Calculated properties

hexagonal lanthanum scandate(11-20) surface (space group P-6m2), 14.8 Å film
functional: PBEsol
ionization potential (IP): 4.83 eV

hexagonal La6InSn2(10-10) surface (space group P-62m), 7.5 Å film
functional: r2SCAN
electronic DOS in a window of about ±0.2 eV centered on the Fermi energy: 1.439 states/eV per atom

Cu4O3 (space group I41/amd), C substituting for O (site 1 of 2), 1 in 12
functional: HSE06
electronic DOS in a window of about ±0.4 eV centered on the Fermi energy: 0.025 states/eV per atom
spin polarization P close to the Fermi level: -43.46 %
total magnetization of the cell: 4 μB
maximum spin magnetic moment on a single atom: 0.717 μB

triclinic Hf2Nb2Se3STe4 (space group P1)
functional: MACE-MPA-0 (machine-learned potential)
remark: doubtful: it includes the strain energy of another functional's geometry
formation energy from the elements: -0.87 eV/atom

tetragonal FePt9Cu2 (space group P4/mmm), neutral iron antisite on the copper site (Fe_Cu), 48-atom cell
functional: r2SCAN
remark: not the ground state
electronic DOS in a window of about ±0.4 eV centered on the Fermi energy: 0.794 states/eV per atom
spin polarization P close to the Fermi level: -8.09 %
total magnetization of the cell: 22.25 μB
maximum spin magnetic moment on a single atom: 3.566 μB

orthorhombic Ce2CuPtIn (space group Pmc2_1)
functional: r2SCAN
remark: doubtful: the average over energy may be far from the value at the Fermi level itself, and can even change the other way
electronic DOS in a window of about ±0.4 eV centered on the Fermi energy: 3.218 states/eV per atom

hexagonal Zr3Co2PdAl3(10-10) surface (space group P-62m), 18.0 Å film
functional: PBEsol
electronic DOS in a window of about ±0.2 eV centered on the Fermi energy: 0.721 states/eV per atom

InAu2SbBi2, thin film exposing the (11-20) face, about 9 Å thick (on the ordered crystal's own axes), with Ag for the outermost In
functional: SG4
electronic DOS in a window of about ±0.2 eV centered on the Fermi energy: 0.440 states/eV per atom

hexagonal Ca3STe2 (space group P6_3/mmc)
functional: PET-OMat-S (machine-learned potential)
atomic volume: 29.7 Å³/atom

VMnAl2, thin film exposing the (110) face, about 12 Å thick
functional: r2SCAN
remark: doubtful
maximum spin magnetic moment on a single atom: 3.364 μB

CrPdP, thin film exposing the (10-10) face, about 11 Å thick, with W for the outermost Cr
functional: HSE06
electronic DOS in a window of about ±0.2 eV centered on the Fermi energy: 0.301 states/eV per atom
spin polarization P close to the Fermi level: 13.68 %
maximum spin magnetic moment on a single atom: 3.442 μB

Sr4Pt2Au (space group R-3m), (10-11) surface, 8.8 Å film
functional: LDA
E_vac − EF: 2.69 eV

orthorhombic Si13C (space group Imm2), neutral missing silicon atom (v_Si) (site 3 of 7), 28-atom cell
functional: HSEsol
remark: doubtful: the moment doesn't fit the electron count, so bands are partly filled on this k-mesh
calculated HOMO-LUMO energy gap ΔEHL: 0.000 eV
total magnetization of the cell: 0.999 μB
maximum spin magnetic moment on a single atom: 0.305 μB

monoclinic OsRuRh8 (space group P2/m)
functional: optB88-vdW
calculated energy gap: 0.00 eV

monoclinic PbCdSn2Te4 (space group P2/m), neutral missing lead atom (v_Pb), 32-atom cell, from the pure elements
functional: PBEsol
formation enthalpy: 1.17 eV

LaZnSi (space group P-6m2), Li substituting for Zn, 1 in 8
functional: LDA
remark: doubtful: it includes the strain energy of another functional's geometry
energy of substitution: 0.65 eV